r2SCAN meta-GGA gives the (101) Ti5Fe4Ga surface (space group P4/mmm) (5.7 Å film) a ⟨dNN⟩ of 2.393 Å, a distance between the top and bottom atomic planes of the slab of 4.847 Å and a shortest interatomic contact of 2.297 Å.